Computed values

Q: What does DFT-r2SCAN give for In<sub>2</sub>La<sub>8</sub>Pd (space group #71)?
A: The electrons per atom (filled shells, In 5s) is 1.1, the band centre from the Fermi level (filled shells, In 5s) is -5.34 eV, the electrons per atom (filled shells, In 5p) is 2.1 and the band centre from the Fermi level (filled shells, In 5p) is -1.41 eV.

Q: What does DFT-r2SCAN give for LaPd4As3 (space group P4/mmm)?
A: The electrons per atom (filled shells, La 5d) is 2.1, the band centre from the Fermi level (filled shells, La 5d) is -2.90 eV, the electrons per atom (filled shells, La 4f) is 0.2, the band centre from the Fermi level (filled shells, La 4f) is -2.15 eV, the electrons per atom (filled shells, Pd 4d) is 9.2 and the band centre from the Fermi level (filled shells, Pd 4d) is -3.25 eV.

Q: What does r2SCAN+rVV10 give for C6H6BrNO (space group P21/c)?
A: The electrons per atom (filled shells, C 2p) is 2.8, the band centre from the valence band top (filled shells, C 2p) is -5.13 eV, the electrons per atom (filled shells, H 1s) is 0.7, the band centre from the valence band top (filled shells, H 1s) is -5.54 eV, the electrons per atom (filled shells, O 2p) is 4.6 and the band centre from the valence band top (filled shells, O 2p) is -2.32 eV.

Task: estimate the r2SCAN+rVV10 result for Ag<sub>2</sub>K<sub>2</sub>Se<sub>4</sub>Sn (space group #13).
Answer: electrons per atom (filled shells, Sn 5p) 2.1, electrons per atom (filled shells, Se 4p) 4.8 and band centre from the valence band top (filled shells, Se 4p) -2.13 eV

Task: estimate the DFT-r2SCAN result for Ir<sub>4</sub>Sc<sub>11</sub>Sn<sub>9</sub> (space group #65).
Answer: electrons per atom (filled shells, Sn 5p) 3.0 and band centre from the Fermi level (filled shells, Sn 5p) -3.25 eV

Task: estimate the r2SCAN+rVV10 result for Cl<sub>6</sub>InPbY (space group #163).
Answer: electrons per atom (filled shells, Pb 6s) 2.0, band centre from the valence band top (filled shells, Pb 6s) -6.53 eV, electrons per atom (filled shells, Pb 6p) 1.2, electrons per atom (filled shells, Y 4d) 1.6, electrons per atom (filled shells, In 5s) 2.0 and band centre from the valence band top (filled shells, In 5s) -1.70 eV

Q: What does r2SCAN+rVV10 give for AsCaCl<sub>3</sub>Eu<sub>2</sub> (space group #123)?
A: The electrons per atom (filled shells, As 4p) is 4.2, the band centre from the Fermi level (filled shells, As 4p) is -2.57 eV, the electrons per atom (filled shells, Cl 3p) is 5.5 and the band centre from the Fermi level (filled shells, Cl 3p) is -5.93 eV.

Task: estimate the DFT-r2SCAN result for AlCu<sub>5</sub>Zn (space group #63).
Answer: electrons per atom (filled shells, Cu 3d) 9.8, band centre from the Fermi level (filled shells, Cu 3d) -3.29 eV, electrons per atom (filled shells, Zn 3d) 10, band centre from the Fermi level (filled shells, Zn 3d) -7.60 eV, electrons per atom (filled shells, Al 3p) 3.0 and band centre from the Fermi level (filled shells, Al 3p) -3.73 eV

Task: estimate the DFT-r2SCAN result for calcia (space group #194).
Answer: electrons per atom (filled shells, O 2p) 5.4 and band centre from the valence band top (filled shells, O 2p) -1.25 eV

Q: What does DFT-r2SCAN give for RbLaTa2O7 (space group P4/mmm)?
A: The electrons per atom (filled shells, Rb 4p) is 6.0, the band centre from the valence band top (filled shells, Rb 4p) is -8.87 eV, the electrons per atom (filled shells, La 5d) is 1.1, the band centre from the valence band top (filled shells, La 5d) is -2.74 eV, the electrons per atom (filled shells, La 4f) is 0.2 and the band centre from the valence band top (filled shells, La 4f) is -1.66 eV.

Task: estimate the r2SCAN+U result for AmBa<sub>2</sub>MoO<sub>6</sub> (space group #12).
Answer: electrons per atom (filled shells, Ba 5p) 5.9, band centre from the Fermi level (filled shells, Ba 5p) -12.99 eV, electrons per atom (filled shells, Am 6d) 1.3, band centre from the Fermi level (filled shells, Am 6d) -4.46 eV, electrons per atom (filled shells, Am 5f) 6.2 and band centre from the Fermi level (filled shells, Am 5f) -1.09 eV

Q: What does DFT-r2SCAN give for Co<sub>2</sub>Sc<sub>2</sub>Zn (space group #15)?
A: The electrons per atom (filled shells, Sc 3d) is 2.0, the band centre from the Fermi level (filled shells, Sc 3d) is -1.84 eV, the electrons per atom (filled shells, Co 3d) is 8.0, the band centre from the Fermi level (filled shells, Co 3d) is -1.71 eV, the electrons per atom (filled shells, Zn 3d) is 9.9 and the band centre from the Fermi level (filled shells, Zn 3d) is -7.19 eV.

Task: estimate the DFT-r2SCAN result for Ge<sub>3</sub>Ni<sub>2</sub>Sc (space group #139).
Answer: electrons per atom (filled shells, Ge 4p) 3.0 and band centre from the Fermi level (filled shells, Ge 4p) -3.80 eV

Task: estimate the r2SCAN+U result for low-temperature orthorhombic La<sub>2</sub>NiO<sub>4</sub>.
Answer: electrons per atom (filled shells, La 5d) 1.2, band centre from the valence band top (filled shells, La 5d) -3.30 eV, electrons per atom (filled shells, La 4f) 0.2, band centre from the valence band top (filled shells, La 4f) -2.43 eV, electrons per atom (filled shells, Ni 3d) 8.2 and band centre from the valence band top (filled shells, Ni 3d) -2.88 eV

Q: What does DFT-r2SCAN give for AlC<sub>3</sub>V<sub>4</sub> MAX phase?
A: The electrons per atom (filled shells, V 3d) is 3.9, the band centre from the Fermi level (filled shells, V 3d) is -3.25 eV, the electrons per atom (filled shells, Al 3p) is 2.3, the band centre from the Fermi level (filled shells, Al 3p) is -3.58 eV, the electrons per atom (filled shells, C 2p) is 3.3 and the band centre from the Fermi level (filled shells, C 2p) is -4.72 eV.

Task: estimate the r2SCAN+rVV10 result for Bi<sub>6</sub>IrPt (space group #12).
Answer: electrons per atom (filled shells, Ir 5d) 8.1, band centre from the Fermi level (filled shells, Ir 5d) -3.00 eV, electrons per atom (filled shells, Pt 5d) 9.0, band centre from the Fermi level (filled shells, Pt 5d) -3.97 eV, electrons per atom (filled shells, Bi 6s) 1.8 and band centre from the Fermi level (filled shells, Bi 6s) -11.35 eV